First-principles data

compound; space group; method; cell volume per atom [Å^3/atom]
YTh; R-3m; DFT (r2SCAN); 32.2